First-principles data

Task: estimate the Boltzmann equation in r2SCAN+rVV10 result for zinc bromide (ZnBr₂) in Ibam (temperature: 300).
Answer: mean phonon thermal conductivity κph at 300 K calculated using r2SCAN with van der Waals corrections 1.08 W m⁻¹ K⁻¹, ⟨Γ/ω⟩ (phonon BTE, r2SCAN, 300 K) 5.57 % and fraction of the phonon thermal conductivity carried by interband tunneling at 300 K (r2SCAN BTE) 10.69 %

Task: estimate the Boltzmann equation in r2SCAN+rVV10 result for sodium tantalum selenide (NaTaSe₂) in P6₃/mmc (temperature: 300).
Answer: mean phonon thermal conductivity κph at 300 K calculated using r2SCAN with van der Waals corrections 8.9 W m⁻¹ K⁻¹, lowest directional κL at 300 K (r2SCAN, phonon BTE) 3.90 W m⁻¹ K⁻¹, r2SCAN Boltzmann-transport lattice thermal conductivity anisotropy (highest/lowest direction) at 300 K 2.91, ⟨Γ/ω⟩ (phonon BTE, r2SCAN, 300 K) 0.81 % and fraction of the phonon thermal conductivity carried by interband tunneling at 300 K (r2SCAN BTE) 1.56 %

Q: What does Boltzmann equation in r2SCAN+rVV10 give for CHB in P4/nmm (temperature: 300)?
A: The mean phonon thermal conductivity κph at 300 K calculated using r2SCAN with van der Waals corrections is 149.4 W m⁻¹ K⁻¹, the ⟨Γ/ω⟩ (phonon BTE, r2SCAN, 300 K) is 0.71 % and the fraction of the phonon thermal conductivity carried by interband tunneling at 300 K (r2SCAN BTE) is 0.24 %.

Task: estimate the Boltzmann equation in r2SCAN+rVV10 result for nickel tin oxide (NiSnO₃) in R3̄ (temperature: 300) (remark: without scattering by spins).
Answer: mean phonon thermal conductivity κph at 300 K calculated using r2SCAN with van der Waals corrections 14.6 W m⁻¹ K⁻¹, lowest directional κL at 300 K (r2SCAN, phonon BTE) 14.15 W m⁻¹ K⁻¹ and r2SCAN Boltzmann-transport lattice thermal conductivity anisotropy (highest/lowest direction) at 300 K 1.10